Simulation summary

Calculations on MgZn3O4 [P3m1] (+2.25% uniaxial strain along [0001]) with DFT (r2SCAN) yield a volume of 12 Å³ per atom. Calculations on BaSrSe2O6 [R-3] with HISS yield an electron effective mass of 2.23 electron masses. Calculations on Ca4N2ClI [P-6m2] (at 4 GPa) with DFT-PBEsol (remark: without LO-TO splitting) yield a highest zone-center phonon of 512 cm⁻¹. With rVV10, we obtain for Ga4TeSeS2 [Cm] a hole mass (harmonic mean over directions) of 0.180 m_e, a shear modulus (Hill average) of 15.90 GPa, a Young's modulus (Hill average) of 40.40 GPa, a highest zone-centre vibration of the computed cell of 314.2 cm⁻¹, an energy of mixing from Ga2SeS and Ga2TeS in the C2/m structure of 7.471 meV/atom and a Poisson's ratio (Hill average) of 0.270. Calculations on BaCrNiAs2 [I-4m2] with DFT (r2SCAN) (remark: doubtful) yield a lowest optical phonon at the zone centre (negative if imaginary) of 83.35 cm⁻¹. With MS1, we obtain for RuCu2Al3 [P4/mmm] a formation energy of -0.5 eV per atom. With DFT (r2SCAN), we obtain for YSn [Cmcm] a volume of 28 Å³ per atom. With WC, we obtain for Sc6O [P-31m] (at 2 GPa) a density of states within about 0.2 eV of the Fermi level of 1.504 states/eV per atom. Calculations on Cs2AgCl [Cmcm] with DFT (r2SCAN) yield a volume of 45 Å³ per atom. With DFT (r2SCAN), we obtain for Fe2AlV [Cmmm] (remark: doubtful: the average over energy may be far from the value at the Fermi level itself, and can even change the other way) a density of states within about 0.4 eV of the Fermi level of 0.600 states/eV per atom. With optB86b-vdW, we obtain for Ti3PtN [Pmmm] (remark: doubtful: it includes the strain energy of another functional's geometry) a formation energy of -1.2 eV per atom. Calculations on akimotoite (MgSiO3) with AFQMC yield a cohesive energy of 5.947 eV/atom.